First-principles data

the second intermediate in the aqueous cleavage of the Ge-Si bond of Ge(SiH3)(OH)2-SiH3 (a cluster model of SiGe) by F⁻, no further explicit waters, etchant at 1 mol/L, associative path; at this point: with the bond broken and a new group on the center by B3LYP-D4/C-PCM -> length of the Ge–Si bond to the leaving group 4.044 angstrom, Ge–F bond distance (new bond) 1.805 angstrom, angle subtended at the central atom by the added group and the leaving group 104 deg
the second transition state in the aqueous cleavage of the Ge-Si bond of Ge(SiH3)(OH)2-SiH3 (a cluster model of SiGe) by water (helped by F⁻), 3 further explicit waters, etchant at 1 mol/L, associative path; at this point: Ge-Si breaks by B3LYP-D4/C-PCM -> length of the Ge–Si bond to the leaving group 3.302 angstrom, imag. freq. (abs. value) 57 cm-1
gaseous Ge(SiH3)4 by PBE0-D3(BJ) -> distance from the central Ge to the ligand Si atom 2.371 angstrom, q_IAO of the central Ge -0.20 e, QTAIM charge on the central Ge -0.66 e
second transition state in the aqueous oxidation of the Ge-Si bond of GeH2(OH)-SiH3 (a cluster model of SiGe) by peracetic acid, 3 further explicit waters, etchant at 1 mol/L, multistep oxidation; at this point: Ge-O forms, Ge-Si breaks, O-O breaks and 2 H transfers by B3LYP-D4/C-PCM -> length of the Ge–Si bond to the leaving group 2.478 angstrom, imag. freq. (abs. value) 472 cm-1, length of the forming Ge–O bond 2.674 angstrom, ∠(forming bond, bond to LG) 40 deg
transition state 1 in the aqueous-phase Ge–Si scission of the SiGe model cluster GeF3-SiH3 by HF, 3 further explicit waters, etchant at 1 mol/L, associative path; at this point: Ge-F forms and H transfer by B3LYP-D4/C-PCM -> length of the Ge–Si bond to the leaving group 2.384 angstrom, imag. freq. (abs. value) 156 cm-1, length of the forming Ge–F bond 2.377 angstrom, ∠(forming bond, bond to LG) 77 deg
third transition state in the aqueous oxidation of the Ge-Si bond of Ge(SiH3)2F-SiH3 (a cluster model of SiGe) by HO2⁻, 3 further explicit waters, etchant at 1 mol/L, multistep oxidation; at this point: Ge-O forms and O-O breaks by B3LYP-D4/C-PCM -> length of the Ge–Si bond to the leaving group 4.696 angstrom, imag. freq. (abs. value) 406 cm-1, length of the forming Ge–O bond 2.663 angstrom, ∠(forming bond, bond to LG) 25 deg
first transition state in the aqueous oxidation of the Ge-Si bond of GeH(OH)2-SiH3 (a cluster model of SiGe) by HO2⁻, 3 further explicit waters, etchant at 1 mol/L, multistep oxidation; at this point: Si-O forms by B3LYP-D4/C-PCM -> length of the Ge–Si bond to the leaving group 2.404 angstrom, imag. freq. (abs. value) 72 cm-1
the first transition state in the aqueous cleavage of the Ge-Si bond of Ge(SiH3)(OH)2-SiH3 (a cluster model of SiGe) by water (helped by ethylenediamine), 3 further explicit waters, etchant at 1 mol/L, associative path; at this point: Ge-O forms and H transfer by B3LYP-D4/C-PCM -> length of the Ge–Si bond to the leaving group 2.393 angstrom, imag. freq. (abs. value) 885 cm-1, length of the forming Ge–O bond 2.324 angstrom, ∠(forming bond, bond to LG) 83 deg
second intermediate in the aqueous oxidation of the Ge-Si bond of Ge(SiH3)(OH)2-SiH3 (a cluster model of SiGe) by HO2⁻, no further explicit waters, etchant at 1 mol/L, multistep oxidation; at this point: with the bond broken and nothing in its place by B3LYP-D4/C-PCM -> length of the Ge–Si bond to the leaving group 5.031 angstrom